SrCu2S2 [I4/mmm] was studied in GW (G₀W₀@PBE), where its theoretical smallest direct gap equals 1.698 eV.

ordered WS$_{1.5}$Se$_{0.5}$ [P$\bar{6}$m2] was studied in PBE+D3(BJ), where its theoretical smallest direct gap equals 1.167 eV.